Computed values

* V$_2$Sn in I4/mmm, +4.5% biaxial strain in the (001) plane: PBEsol density of states within about 0.2 eV of the Fermi level 0.618 states/eV per atom, mean Fermi velocity 3.051 10⁵ m/s, energy relative to the unstrained cell 45.78 meV/atom, mean in-plane stress, positive in tension 9.905 GPa
* CoGe$_2$ (cobalt digermanide) in I4/mcm: vdW-DF3-opt2 density of states within about 0.2 eV of the Fermi level 0.429 states/eV per atom
* MAX-phase Mo$_2$GaC: v2-sregTM density of states within about 0.2 eV of the Fermi level 0.570 states/eV per atom
* Au$_2$In$_2$Sb in P3m1, at 3 GPa: BEEF-vdW density of states within about 0.2 eV of the Fermi level 0.418 states/eV per atom
* Ni$_2$CuSn in Pmmn: MS1 density of states within about 0.2 eV of the Fermi level 0.461 states/eV per atom, energy relative to the Fm-3m structure -13.24 meV/atom
* Mg$_2$HfIn in P4/mmm: SCAN+rVV10 density of states within about 0.2 eV of the Fermi level 0.429 states/eV per atom, mean Fermi velocity 5.297 10⁵ m/s
* CrVZrN$_3$ in P3m1: r2SCAN density of states within about 0.2 eV of the Fermi level 0.398 states/eV per atom, spin polarisation near the Fermi level 47.69 %, largest spin moment on one atom 2.559 μB
* MAX-phase Ti$_2$GaC, +2.4% uniaxial strain along [0001]: MS2 density of states within about 0.2 eV of the Fermi level 0.329 states/eV per atom
* Sc$_5$Ir$_4$Pd in P4/mmm: HSE06 density of states within about 0.2 eV of the Fermi level 0.193 states/eV per atom
* Ru$_2$Co$_3$Rh in Pmm2: MS1 density of states within about 0.2 eV of the Fermi level 0.835 states/eV per atom, spin polarisation near the Fermi level -14.38 %, largest spin moment on one atom 1.941 μB
* Hf2CAs in P63/mmc, +1% biaxial strain in the (0001) plane: SCAN density of states within about 0.2 eV of the Fermi level 0.426 states/eV per atom
* Cu$_5$Si (pentacopper silicide) in P-62m: mBEEF density of states within about 0.2 eV of the Fermi level 0.296 states/eV per atom
* Sr$_2$RhZnN in P4/mmm: LDA density of states within about 0.2 eV of the Fermi level 0.429 states/eV per atom
* FeNi$_3$S$_4$ in P-43m, +3% biaxial strain in the (001) plane: PBEsol density of states within about 0.2 eV of the Fermi level 0.579 states/eV per atom, spin polarisation near the Fermi level 42.50 %, largest spin moment on one atom 0.855 μB, magnetocrystalline anisotropy (positive for an easy axis) -0.004 meV/atom, magnetocrystalline anisotropy per volume (positive for an easy axis) -0.037 MJ/m³, orbital moment of the most magnetic element -0.007 μB
* Sc2V3Rh in R-3m: WC density of states within about 0.2 eV of the Fermi level 1.613 states/eV per atom
* VNbWRu$_3$ in P4mm: PBEsol density of states within about 0.2 eV of the Fermi level 0.976 states/eV per atom